Computed values

Crystal & Symmetry & Case & Method & Result & lab value \\
\hline
Cd3In2Te5Cl2 & Pmma & - & r2SCAN+rVV10 & calculated density 5.29 g/cm3; decomposition energy (negative if stable) 36 meV per atom; energy of cohesion 2.72 eV/atom & - \\
CsSbSe2 & #15 & - & r2SCAN+rVV10 & calculated minimum direct band gap 1.74 eV & - \\
SrMg2Hg & #63 & - & r2SCAN, from the optical spectrum & plasma frequency ωp of the free electrons 4.17 eV & - \\
NaTl2GaF6 & R-3m & - & r2SCAN & formation energy from the elements -2.59 eV/atom & - \\
RbNbOI4 & #5 & - & rev-vdW-DF2 & formation energy from the elements -1.22 eV/atom & - \\
Cs2GeF6 & #225 & temperature: 300 & PET-MAD, anharmonic (SCPH), static frequency at 300 K, on a structure that the potential relaxed and DFT didn't & static SCPH frequency of the lowest zone-center optical mode at 300 K using an MLIP 67 cm⁻¹ & - \\
PrPdSb2 & P4/nmm & - & r2SCAN+rVV10, harmonic & single-axis r.m.s. atomic displacement √⟨u²⟩ of Sb at T = 298 K (r2SCAN with van der Waals correction) 0.095 angstrom & - \\
MgNiGa5 & P4/mmm & - & r2SCAN & flat-surface absorptance averaged over the solar spectrum 24 %; plasmonic quality factor −ε1/ε2 at 250 nm 1.61; R(250 nm) 73 %; T_vis (daylight, 10 nm thick film) 11 %; absolute reflectance anisotropy between polarizations at 250 nm 2 points; intermediate principal plasma energy normalized to the largest 1 & - \\
Ca4Ga3Al3O12Te & P-43n & - & r2SCAN & volume 17.3 Å3/atom & - \\
brannerite-type MgV2O6 & - & - & DD-r2SCANH & calculated band gap 4.63 eV & - \\
wurtzite Ge0.5Si0.5 & #186 & - & HSE06 & formation energy from the elements 0.03 eV/atom & - \\
CaPd2P2 & #139 & - & r2SCAN+rVV10 & net magnetization 0.00 μB/atom & - \\
Na2Hg & #191 & - & r2SCAN & volume 25.4 Å3/atom & - \\
defect chalcopyrite HgAl2S4 & - & - & HSE06+D3 & calculated minimum direct band gap 3.38 eV; calculated density 4.21 g/cm3; decomposition energy (negative if stable) 45 meV per atom & density = 4.11 g/cm³ (tetragonal, chalcopyrite type, X-ray density) \\
La2HgS2Br4 & #12 & temperature: 300 & Boltzmann equation in PET-MAD, on a structure that the potential relaxed and DFT didn't & directionally averaged lattice contribution to the thermal conductivity at 300 K (MLFF + BTE) 1.65 W m⁻¹ K⁻¹; κph at 300 K along the most thermally conductive direction, from the BTE using a machine learning potential (MLP) 2.25 W m⁻¹ K⁻¹; lowest directional lattice thermal conductivity at 300 K from the Boltzmann transport equation with a machine-learning interatomic potential 1.23 W m⁻¹ K⁻¹; κL,max/κL,min at 300 K (MLIP, BTE) 1.83; mean lattice contribution to the thermal conductivity at 300 K with all elements monoisotopic (Boltzmann equation, machine-learnt potential) 1.66 W m⁻¹ K⁻¹; avg. phonon linewidth/frequency (300 K, BTE, ML potential) 2.5 % & - \\
ScPt & #63 & - & r2SCAN & flat-surface absorptance averaged over the solar spectrum 43 %; plasmonic quality factor −ε1/ε2 at 633 nm 0.00; R(633 nm) 53 %; T_vis (daylight, 10 nm thick film) 26 % & - \\